Computed values

tetragonal Ga2 In6 Sr1 in #123 by HISS → N(E) within ~0.4 eV of EF 0.367 states/eV per atom
rhombohedral Al1 Br6 Ga1 Pb1 in #146 by MACE-MPA-0+D3(BJ) (machine-learned potential) → compression modulus 8 GPa
ThCr2Si2-type SmCo2Si2 by PBEsol+SOC → net magnetization 1.12 Bohr magnetons per atom
rhombohedral Ba3 O4 Zn1 in #167, neutral Ba vacancy defect (Vac_Ba), relative to the pure elements, supercell of 32 atoms by DFT-HSE06 (remark: doubtful: it includes the strain energy of another functional's geometry) → E_f 7.20 eV
monoclinic Ag2 Cs1 Rb1 Te4 Zr1 in #3, Bi dopant on a Te site (Bi_Te) (site 1 of 2), on 1 of 16 sublattice sites by DFT (LDA) → theoretical widest band gap in the vicinity of the Fermi level 0.912 eV, theoretical energy separation between the highest filled and lowest empty states 0.055 eV
monoclinic La3 Ni4 O10 Y1 in #6 by DFT-r2SCAN (remark: doubtful) → hole effective mass (harmonic mean over directions) 6.658 m_e
Mg2GeO4 in P-3m1 by DFT-r2SCAN → hole effective mass (harmonic mean over directions) 8.736 m_e, Voigt–Reuss–Hill shear modulus 68.43 GPa, E_Hill 172.4 GPa, elastic stiffness c11 182.3 GPa, elastic stiffness c12 75.52 GPa, elastic stiffness c13 62.10 GPa [observed: Mg2GeO4 (spinel, Fd-3m): shear modulus = 110 GPa (single crystal, 298 K)]
wollastonite-type CaGeO3, Ag dopant on a Ca site (Ag_Ca) (site 3 of 3), on 1 of 6 sublattice sites by DFT-PBEsol → theoretical widest band gap in the vicinity of the Fermi level 1.990 eV, theoretical energy separation between the highest filled and lowest empty states 0.282 eV